| crystal | symmetry | theory | net magnetic moment μ [μ_B/atom] |
|---|---|---|---|
| NaGd2RuO6 | P21/c | r2SCAN | 0.00 |
| Ba5Mg | Cmmm | r2SCAN | 0.00 |
| Fe₃PdPt₂ | Imma, orthorhombic | r2SCAN | 1.78 |
| YZrRu₆B₄ | Pmmm, orthorhombic | r2SCAN | 0.01 |
| Ni₄Rh | I4/mmm, tetragonal | r2SCAN | 0.79 |
| Mg₂ScCl₆ | P1̄, triclinic | r2SCAN+rVV10 | 0.11 |
| KMn2PdBr8 | P-1 | r2SCAN+U+rVV10 | 0.00 |
| PuB12 | Fm-3m | r2SCAN | 0.00 |
| Rb3La2CeS6 | C2/m | r2SCAN+rVV10 | 0.08 |
| SrOs₂O₈ | C2/m, monoclinic | r2SCAN+rVV10 | 0.18 |
| K₂PbCoO₄ | I4̄, tetragonal | r2SCAN+U | 0.38 |
| La₅AuIn₄ | P4/mmm, tetragonal | r2SCAN | 0.04 |